DFT results

1. HNMe2 adsorbed on amorphous SiO2 with 4.1 OH per nm², coverage 0.69 per nm², intact: RPBE-D3//r²SCAN+rVV10 (remark: the same calculation in r2SCAN+rVV10 missed its lab check; one small patch, and a learned potential made the glass; the surface is metastable, as it has a lower form; at best metastable, as a reacted form is lower in r2SCAN+rVV10) adsorption energy (negative if bound) -0.97 eV
2. Al(CH$_3$)Cl$_2$ on Al-terminated gamma-TiAl(110): r²SCAN+rVV10//rev-vdW-DF2 (remark: the same calculation in rev-vdW-DF2 missed its lab check; the slab's lower magnetic state isn't used) adsorption energy (negative if bound) -1.86 eV, formation energy (against Al(s), CH4(g), HCl(g) and H2(g)) -3.41 eV
3. InMe3 adsorbed on β-Si3N4(0001) with 6.0 NH2 and 6.0 NH per nm², coverage 0.67 per nm², intact: r²SCAN+rVV10 (remark: not checked against measurements) adsorption energy (negative if bound) -1.08 eV
4. Zr(NMe2)4 adsorbed on Si(100)-(2×1), with one OH and one H on each dimer, and every OH on the same side of the row, coverage 0.85 per nm², intact: rev-vdW-DF2//r²SCAN+rVV10 (remark: not checked against measurements; at best metastable, as a reacted form is lower in r2SCAN+rVV10) adsorption energy (negative if bound) -1.18 eV
5. SiO adsorbate on Al$_3$Ta(110), Al-terminated: optB88-vdW//rev-vdW-DF2 (remark: the same calculation in rev-vdW-DF2 missed its lab check) adsorption energy (negative if bound) -2.13 eV, formation energy (against H2O(g), SiH4(g) and H2(g)) -0.90 eV
6. MgCp2 adsorbed on a free sheet of graphene, coverage 0.77 per nm², intact: RPBE-D3//r²SCAN+rVV10 (remark: not checked against measurements) adsorption energy (negative if bound) -0.47 eV
7. Al(CH$_3$)$_2$Cl(ads) on Mo(111): RPBE//rev-vdW-DF2 (remark: the same calculation in rev-vdW-DF2 missed its lab check) adsorption energy (negative if bound) -2.11 eV, formation energy (against Al(s), CH4(g), HCl(g) and H2(g)) -1.86 eV
8. MoO2Cl2 adsorbed on Ir(111), with a quarter layer of O in fcc hollows (2×2), coverage 0.98 per nm², intact: r²SCAN+rVV10 (remark: not checked against measurements; a bond of the surface opens) adsorption energy (negative if bound) -2.71 eV
9. pyridine adsorbed on hydroxylated rutile SnO2(110), with 4.7 terminal OH and 4.7 bridging OH per nm², coverage 0.78 per nm², intact: rev-vdW-DF2//r²SCAN+rVV10 (remark: not checked against measurements; depends on the slab's thickness) adsorption energy (negative if bound) -0.68 eV
10. CO adsorbed on hydroxylated wurtzite ZnO(10-10), with 3.0 terminal OH, 3.0 bridging OH and 3.0 H2O per nm², coverage 0.75 per nm², intact: RPBE-D3//r²SCAN+rVV10 (remark: not checked against measurements; at best metastable, as a reacted form is lower in r2SCAN+rVV10) adsorption energy (negative if bound) -0.20 eV
11. CH$_3$CH$_2$CH$_3$ adsorbate on a Mo/Si-terminated (110) slab of tetragonal MoSi$_2$: optB88-vdW//rev-vdW-DF2 (remark: the same calculation in rev-vdW-DF2 missed its lab check) adsorption energy (negative if bound) -0.54 eV, formation energy (against CH4(g) and H2(g)) 0.79 eV
12. acetic acid adsorbed on bare TiN(100), coverage 0.86 per nm², intact: RPA@PBEsol//r²SCAN+rVV10 (remark: not checked against measurements; the program warned about an electronic state) adsorption energy (negative if bound) -0.92 eV
13. H$_2$O on fluorinated TiO$_2$(101) (anatase) carrying 5.2 terminal F and 5.2 bridging F per square nanometre, coverage 0.86 per nm², intact: ωB97M-V//r²SCAN+rVV10 (remark: not checked against measurements) adsorption energy (negative if bound) -0.31 eV
14. TiF$_4$ adsorbed on C49 TiSi$_2$(021) with Si termination (a < c < b setting): optB88-vdW//rev-vdW-DF2 (remark: the same calculation in rev-vdW-DF2 missed its lab check) adsorption energy (negative if bound) -0.37 eV, formation energy (against Ti(s), HF(g) and H2(g)) -6.35 eV
15. MeNH2 adsorbed on fluorinated α-Al2O3(0001), with 15.3 bridging F per nm², coverage 0.73 per nm², intact: RPBE-D3//r²SCAN+rVV10 (remark: not checked against measurements) adsorption energy (negative if bound) -0.21 eV
16. HF on Ge(111) whose top Ge atoms each carry one Cl, coverage 0.80 per nm², intact: rev-vdW-DF2//r²SCAN+rVV10 (remark: not checked against measurements) adsorption energy (negative if bound) -0.13 eV